Computed values

crystal  space group  case  method  heat of solution of tin on the iron sublattice [eV]  ΔH$_{sol}$(Sn on Fe site) at saturation [eV]  misfit volume of substitutional tin on the iron sublattice [Å^3]  binding energy E$_{bind}$ of the Sn–vacancy pair (Sn on the Fe sublattice) [eV]
TiFe  #221  dilute Sn solute  r2SCAN  1.25  2.14  12.7  0.22